Rh7In [Fm-3m], neutral point defect V_{Rh} (next to 12 Rh), 32-atom supercell; r2SCAN; mean outward shift of the defect site's first shell of neighbours 0.005 Å; largest shift of a host atom 0.005 Å